First-principles data

1. Ba3GaN3(0001) surface (space group #176): the study of adsorption in HSE06+D4 (starting from r²SCAN+rVV10's structures) ΔE_S* (HSE06+D4) -1.47 eV
2. GeN4SnZn2(010) surface (space group #7): the study of adsorption in HSE06+D4 (starting from r²SCAN+rVV10's structures) ΔE_S* (HSE06+D4) -0.41 eV